{"formula": "Ba₃Pd₃In", "sg": "Cmcm", "case": "(010) surface plane, outermost layer 2 Ba, subsurface Pd", "xc": "DFT (r2SCAN)", "half the trace of the surface stress tensor (tensile positive) [N/m]": 0.9}